Calculated properties

## Co4HfZrSi4 (C2/m), (001) in-plane biaxial strain of -0.8%
DFT-PBEsol results
longest Hf bond length in the first coordination shell: 3.037 Å
strain perpendicular to the (001) plane: 0.639 %

## Hf2Ti2VSi3 (Pm), (010) in-plane biaxial strain of -0.75%
DFT-PBE results
longest Hf bond length in the first coordination shell: 2.884 Å
strain perpendicular to the (010) plane: 0.813 %